Computed values

Se1 Sr2 Te1 (R-3m) by HSE06 → calculated band gap 2.56 eV
Pb4 S2 Te3 Zn1 (R3m) by PBE0 → calculated band gap 1.94 eV
Au1 Cl1 Cs3 I2 Rb1 (Pm) by DSH → calculated band gap 5.06 eV
magnesium platinum palladium germanide MgPtPdGe (Pmmm) by HSE06 → calculated band gap 0.00 eV
Br1 H3 S1 (R3m), -1.5% uniaxial strain along [1-100] by HSE06+D3 → calculated band gap 5.70 eV
strontium calcium sulfide SrCaS4 (P2/c) by r2SCAN → calculated band gap 1.95 eV
silver oxide AgO2 (Immm), on the lattice of LiO2 by HSE06 → calculated band gap 0.00 eV
cadmium mercury zinc telluride Cd2HgZnTe4 (P3m1) by r2SCAN → calculated band gap 0.67 eV